Ag4Mg5Tl [P4/mmm], +4.5% biaxial strain in the (001) plane by r2SCAN meta-GGA (remark: doubtful) → E_strained − E_unstrained 15.67 meV/atom
Ba2ScTaO6 [P4/mmm], -1% uniaxial strain along [001] by PET-OMat-S (machine-learned potential) → E_strained − E_unstrained 0.886 meV/atom, uniaxial tensile stress (negative in compression) -2.000 GPa
tetragonal BaCuTe2 [P4/nmm, No. 129], -0.5% equibiaxial strain in (001) by PET-MAD-S 1.6 (machine-learned potential) → E_strained − E_unstrained 0.389 meV/atom, mean in-plane normal stress in the tension-positive convention -0.409 GPa
trigonal Sc2CI2 [P-3m1, No. 164], -0.5% equibiaxial strain in (0001) by rev-vdW-DF2 → E_strained − E_unstrained 0.637 meV/atom, mean in-plane normal stress in the tension-positive convention -0.788 GPa
orthorhombic Pb4SSeTe2 [Imma, No. 74], strained +1.5% in shear between [010] and [001] by PET-OMAD-S (machine-learned potential) → E_strained − E_unstrained 0.250 meV/atom, shear component of the stress tensor 0.168 GPa
trigonal Cd3ZnS3Te [P3m1, No. 156], +2% [11-20] uniaxial strain, lateral dimensions fixed by SevenNet-0+D3(BJ) (machine-learned potential) → E_strained − E_unstrained 1.845 meV/atom, uniaxial tensile stress (negative in compression) 1.187 GPa
LaBiS [P4/nmm], -2.4% biaxial strain in the (001) plane by r2SCAN meta-GGA → E_strained − E_unstrained 20.09 meV/atom, mean in-plane normal stress in the tension-positive convention -4.936 GPa
Ti2InN MAX phase, under uniaxial strain of -0.8% in the [1-100] direction by PET-OMAD-S (machine-learned potential) → E_strained − E_unstrained 0.440 meV/atom, uniaxial tensile stress (negative in compression) -1.337 GPa
monoclinic Li2CuSbS4 [Pc, No. 7], (001) in-plane biaxial strain of +2%, no out-of-plane cell relaxation by CHGNet 0.3.0 (machine-learned potential) → E_strained − E_unstrained 3.358 meV/atom, mean in-plane normal stress in the tension-positive convention 1.132 GPa
tetragonal W2Ta3Ni [P4/mmm, No. 123], strained +2.25% in shear between [001] and [100] by MACE-MPA-0 (machine-learned potential) → E_strained − E_unstrained 1.771 meV/atom, shear component of the stress tensor 1.556 GPa
rhombohedral CsKIn2F6 [R3, No. 146], +1.6% equibiaxial strain in (10-10) by r2SCAN meta-GGA → E_strained − E_unstrained 0.816 meV/atom, mean in-plane normal stress in the tension-positive convention 0.611 GPa
tetragonal Ta4Os2NiPdSn4 [I-4, No. 82], -1.5% equibiaxial strain in (001) by PET-OMat-S+D3(BJ) (machine-learned potential) → E_strained − E_unstrained 6.834 meV/atom, mean in-plane normal stress in the tension-positive convention -3.830 GPa